compound; case; method; remark; result
Cl interstitial at the interface between Ti3SiC2(0001) and 4H-SiC(0001); 3.05·10¹⁴ at./cm²; HSE06; "a lone dopant may differ; an idealized interface; the same calculation in r2SCAN failed its lab check on Si and Ge"; "energy relative to the main interface site (as an interstitial, in the interior of 4H-SiC) 5.56 eV; energy relative to the main interface site (as an interstitial, in the interface) 0.00 eV; energy relative to the main interface site (as an interstitial, in the interior of Ti3SiC2) -0.90 eV"
untwinned (type-A) CoSi2(111)/Si(111) heterointerface with C atoms occupying Si sites; 1.95·10¹⁴ at./cm²; r2SCAN; "another sort of site lies lower; the contact is strongly strained; a lone dopant may differ; an idealized interface; this method failed its lab check"; energy relative to the main interface site (in place of Si, in the interior of CoSi2) 1.73 eV
interfacial H_i in Si0.5Ge0.5/Ge(001); 1.55·10¹⁴ at./cm²; r2SCAN; the alloy is an ordered stand-in; "energy relative to the main interface site (as an interstitial, in the interior of Ge) 0.14 eV; energy relative to the main interface site (as an interstitial, in the interface) 0.00 eV; energy relative to the main interface site (as an interstitial, in the interior of Si0.5Ge0.5) -0.04 eV"
Ga-for-Si substitution at the C49-TiSi2(131)//Si(111) interface; 1.3·10¹⁴ at./cm²; HSE06; "an idealized interface; the same calculation in r2SCAN failed its lab check"; "energy relative to the main interface site (in place of Si, in the interior of Si) 1.06 eV; energy relative to the main interface site (in place of Si, in the third atomic layer of Si) 0.65 eV; energy relative to the main interface site (in place of Si, in the first atomic layer of C49-TiSi2) 0.00 eV; energy relative to the main interface site (in place of Si, in the interior of C49-TiSi2) 0.16 eV"
As- or P-site Bi at the In0.5Ga0.5P-on-GaAs(001) interface; 1.56·10¹⁴ at./cm²; HSE06; -; "energy relative to the main interface site (in place of As, in the interior of GaAs) 0.00 eV; energy relative to the main interface site (in place of As, in the third atomic layer of GaAs) 0.00 eV; energy relative to the main interface site (in place of As, in the first atomic layer of GaAs) 0.05 eV; energy relative to the main interface site (in place of P, in the interior of In0.5Ga0.5P) 0.14 eV"
Pt in place of Ti at the interface of C54-TiSi2(010) on Si(001); 1.35×10¹⁴ per cm²; r2SCAN; "another sort of site lies lower; the contact is strongly strained; an idealized interface; this method failed its lab check"; "energy relative to the main interface site (in place of Si, in the interior of Si) 1.72 eV; energy relative to the main interface site (in place of Si, in the first atomic layer of Si) -1.68 eV; energy relative to the main interface site (in place of Ti, in the first atomic layer of C54-TiSi2) 0.35 eV; energy relative to the main interface site (in place of Ti, in the second atomic layer of C54-TiSi2) 0.00 eV; energy relative to the main interface site (in place of Ti, in the interior of C54-TiSi2) 0.97 eV"
NiGe(010)/Ge(001) interface with B substituted for Ge; 1.55·10¹⁴ at./cm²; HSE06; "an idealized interface; the same calculation in r2SCAN failed its lab check"; "energy relative to the main interface site (in place of Ge, in the interior of Ge) 0.84 eV; energy relative to the main interface site (in place of Ge, in the third atomic layer of Ge) 0.56 eV; energy relative to the main interface site (in place of Ge, in the first atomic layer of NiGe) 0.00 eV; energy relative to the main interface site (in place of Ge, in the interior of NiGe) 0.95 eV"
In_(Ge,Si) at the C49-TiSi2(010)/Si0.5Ge0.5(001) interface; 1.62·10¹⁴ at./cm²; HSE06; "a nearly equal site gives another shift; an idealized interface; the same calculation in r2SCAN failed its lab check"; "energy relative to the main interface site (in place of Si, in the interior of Si0.5Ge0.5) 1.09 eV; energy relative to the main interface site (in place of Si, in the third atomic layer of Si0.5Ge0.5) 0.60 eV; energy relative to the main interface site (in place of Si, in the first atomic layer of Si0.5Ge0.5) 0.02 eV; energy relative to the main interface site (in place of Ge, in the first atomic layer of Si0.5Ge0.5) 0.00 eV; energy relative to the main interface site (in place of Si, in the interior of C49-TiSi2) 1.38 eV"
Si→As substitution at the CoSi2(001)/Si(001) interface (0.5 ML Co model); 1.69·10¹⁴ at./cm²; r2SCAN; "a nearly equal site gives another shift; the contact is strongly strained; an idealized interface; this method failed its lab check"; energy relative to the main interface site (in place of Si, in the interior of CoSi2) 0.96 eV
interfacial Na_i in Si0.5Ge0.5/Ge(001); 1.55·10¹⁴ at./cm²; r2SCAN; the alloy is an ordered stand-in; "energy relative to the main interface site (as an interstitial, in the interior of Ge) 0.06 eV; energy relative to the main interface site (as an interstitial, in the interface) 0.00 eV; energy relative to the main interface site (as an interstitial, in the interior of Si0.5Ge0.5) 0.03 eV"
Ge/Si(001) heterojunction with Te on an interfacial Ge or Si site; 1.69·10¹⁴ at./cm²; HSE06; -; "energy relative to the main interface site (in place of Si, in the interior of Si) -0.01 eV; energy relative to the main interface site (in place of Si, in the third atomic layer of Si) 0.00 eV; energy relative to the main interface site (in place of Si, in the second atomic layer of Si) 0.02 eV; energy relative to the main interface site (in place of Ge, in the interior of Ge) 0.09 eV"
TiGe2(010)/Ge(001) interface with Se substituted for Ge; 1.24·10¹⁴ at./cm²; r2SCAN; "the contact is strongly strained; an idealized interface; this method failed its lab check"; "energy relative to the main interface site (in place of Ge, in the third atomic layer of TiGe2) 0.41 eV; energy relative to the main interface site (in place of Ge, in the interior of TiGe2) 0.88 eV"